Computed values

formula	case	functional	remark	average rate of phonon scattering by defects at 2 THz [ns⁻¹]	average rate of phonon scattering by defects at 3 THz [ns⁻¹]	average rate of phonon scattering by defects at 4 THz [ns⁻¹]	average rate of phonon scattering by defects at 6 THz [ns⁻¹]	average rate of phonon scattering by defects at 8 THz [ns⁻¹]	average rate of phonon scattering by defects at 12 THz [ns⁻¹]
3C-SiC	Pt replacing C (Pt_C), q = +1, S = 1/2, n_def = 1 × 10²⁰ cm⁻³, no scattering by free electrons or holes	HSE06 (partly with r2SCAN force constants) + T-matrix and Boltzmann transport	the same calculation in r2SCAN missed its lab check on dopants that give free carriers; the defect's scattering is probably a little low; leaves out scattering by the defect's spin or reorientation; from a small supercell, whose images affect the defect strongly	13	880	70	49	110	130